## orthorhombic Fe1 S1 Te1 [Pmn2₁, no. 31], (100)-oriented surface, 3.6 Å slab
optB86b-vdW results
remark: doubtful
computed band-gap energy: 0.0 eV

## trigonal manganic chloride (MnCl₃) [P3₂12, no. 153]
rVV10 results
remark: not the ground state
computed band-gap energy: 0.3 eV

## sodium bismuth disulfide (NaBiS₂), thin (112̄0)-oriented layer, t_film ≈ 8 Å, surface ∥ parent {110}_cubic, outermost Bi → Sb
HSE06 results
computed band-gap energy: 2.4 eV

## hexagonal Li2 Pt1 [P6/mmm, no. 191], (112̄0)-oriented surface, 6.3 Å slab
r²SCAN results
computed band-gap energy: 0.0 eV